Computed values

Task: estimate the r²SCAN+rVV10 result for CdSb₂ (space group No. 92).
Answer: magnetic moment per atom 0.0 μ_B/atom

Task: estimate the r²SCAN+rVV10 result for MgBe3Se4 (space group Pmn21).
Answer: magnetic moment per atom 0.0 μ_B/atom

Q: What does r2SCAN give for K2InGaSn4 (space group Cc)?
A: The magnetic moment per atom is 0.0 μ_B/atom.

Q: What does r2SCAN give for Li₂LuYFe₂H₁₂ (space group No. 115)?
A: The magnetic moment per atom is 0.0 μ_B/atom.

Q: What does r2SCAN give for Pd₈O₄BrCl₇ (space group No. 25)?
A: The magnetic moment per atom is 0.0 μ_B/atom.

Q: What does r2SCAN give for NaCaI₃ (space group No. 70)?
A: The magnetic moment per atom is 0.0 μ_B/atom.

Q: What does r2SCAN give for GaAl₄Sb₄As (space group No. 82)?
A: The magnetic moment per atom is 0.0 μ_B/atom.

Q: What does r2SCAN give for LiTa₈Mo₄N₁₆ (space group No. 123)?
A: The magnetic moment per atom is 0.0 μ_B/atom.

Task: estimate the r2SCAN result for VSi₂O₂N₃ (space group No. 63).
Answer: magnetic moment per atom 0.0 μ_B/atom

Task: estimate the r2SCAN result for Cs₂K₂PdPtC₄ (space group No. 92).
Answer: magnetic moment per atom 0.0 μ_B/atom

Q: What does PBEsol give for Ti6Os5Zn (space group P4/mmm)?
A: The magnetic moment per atom is 0.0 μ_B/atom.

Q: What does r2SCAN give for TaMoB₂ (space group No. 38)?
A: The magnetic moment per atom is 0.0 μ_B/atom.

Q: What does r²SCAN+rVV10 give for LaInBiSb (space group No. 11)?
A: The magnetic moment per atom is 0.0 μ_B/atom.

Task: estimate the r2SCAN result for Hf₃Ti₂TaN₆ (space group No. 160).
Answer: magnetic moment per atom 0.0 μ_B/atom

Q: What does vdW-DF-cx give for MgAs₂Te₂Se₂ (space group No. 62)?
A: The magnetic moment per atom is 0.0 μ_B/atom.

Q: What does r2SCAN give for MgNb₆O₁₆ (space group No. 1)?
A: The magnetic moment per atom is 0.0 μ_B/atom.

Q: What does HSE06 give for WOsGe (space group No. 216)?
A: The magnetic moment per atom is 0.0 μ_B/atom.

Q: What does r²SCAN+rVV10 give for Y₅Bi₄Te₅ (space group No. 139)?
A: The magnetic moment per atom is 0.0 μ_B/atom.

Q: What does PBEsol give for BiS (space group No. 225)?
A: The magnetic moment per atom is 0.0 μ_B/atom.

Task: estimate the HSE06 result for Sr₄Mg₂B₃C₉O₁₅N₉ (space group No. 146).
Answer: magnetic moment per atom 0.0 μ_B/atom

Task: estimate the r2SCAN result for SrNi₃As₃ (space group No. 200).
Answer: magnetic moment per atom 0.0 μ_B/atom

Q: What does r2SCAN give for ErNi₂P₂ (space group No. 139) (remark: 4f moments left out)?
A: The magnetic moment per atom is 0.0 μ_B/atom.

Q: What does r2SCAN give for HgBe₄Te₄Se (space group No. 160)?
A: The magnetic moment per atom is 0.0 μ_B/atom.

Q: What does r²SCAN+U give for PbCu2WO6 (space group Pbca)?
A: The magnetic moment per atom is 0.0 μ_B/atom.

Q: What does r²SCAN+rVV10 give for SiO(SeO₃) (space group No. 14)?
A: The magnetic moment per atom is 0.0 μ_B/atom.

Q: What does r2SCAN give for CsSb₂Se₄ (space group No. 12)?
A: The magnetic moment per atom is 0.0 μ_B/atom.

Task: estimate the r2SCAN result for CaPb₃S₄ (space group No. 221).
Answer: magnetic moment per atom 0.0 μ_B/atom

Task: estimate the r²SCAN+U result for BeCr2O4 (space group Fd-3m).
Answer: magnetic moment per atom 0.0 μ_B/atom

Task: estimate the r²SCAN+rVV10 result for Ac₂PbSe (space group No. 63).
Answer: magnetic moment per atom 0.0 μ_B/atom

Q: What does r2SCAN give for CaMg₂ (space group No. 227)?
A: The magnetic moment per atom is 0.0 μ_B/atom.

Q: What does r²SCAN+rVV10 give for Na₂InAlSn₄ (space group No. 4)?
A: The magnetic moment per atom is 0.0 μ_B/atom.

Task: estimate the r2SCAN result for Ba₂Y₂O₅ (space group No. 12).
Answer: magnetic moment per atom 0.0 μ_B/atom